Simulation summary

Formula & Space group & System & Functional & Remark & Result & observed \\
\hline
MnP-type platinum monosilicide & - & (010) surface plane, t$_{film}$ = 3.6 Å & DFT (r2SCAN) & - & E$_{surf}$ 1.22 J/m2 & - \\
hexagonal Y$_{10}$Ge$_3$Si$_3$ & P$\bar{6}$2m, hexagonal & neutral Y self-interstitial ($\mathrm{Y_{i}}$), 32-atom supercell & DFT (PBEsol) & - & mean density of states in a window of roughly ±0.4 eV centred on E$_F$ 0.793 states/eV per atom & - \\
hexagonal TiSiC$_2$ & P6$_3$mc, hexagonal & - & DFT (PBE) & - & arithmetic mean of the Voigt and Reuss shear moduli 75.54 GPa; polycrystalline Young's modulus (Hill) 198.8 GPa; stiffness matrix element C11 332.8 GPa; stiffness matrix element C12 110.3 GPa; stiffness matrix element C13 94.49 GPa & - \\
monoclinic AlInO$_3$ & Cm, monoclinic & - & MACE-MPA-0 (machine-learned potential) & - & incompressibility 89 GPa & - \\
diamond cubic elemental silicon & Fd$\bar{3}$m, cubic & (311) surface plane, hydrogen-terminated film, 9.8 Å thick & HSE06@PBE & - & E$_{vac}$ − E$_{VBM}$ 5.36 eV & - \\
GeSb2Se4 & - & neutral Se vacancy (site 2 of 4) in a sheet, 28-atom cell & DFT (r2SCAN) & doubtful & E$_{vac}$ − E$_{CBM}$ 4.51 eV & - \\
trigonal ZnMgO$_2$ & P3m1, trigonal & neutral Mg monovacancy ($\mathrm{V_{Mg}}$) (site 3 of 3), 36-site supercell, all Δμ = 0 relative to the elemental phases & DFT-LDA & doubtful: it includes the strain energy of another functional's geometry & defect formation enthalpy ΔH$_f$ 8.91 eV & - \\
3C-carborundum & F$\bar{4}$3m, cubic & (110) surface plane, hydrogen-terminated film, 10.8 Å thick & HSE06@PBE & - & theoretical E$_g$^dir 2.860 eV & bulk SiC (cubic, F-43m): smallest direct gap = 6.0 eV (300 K) \\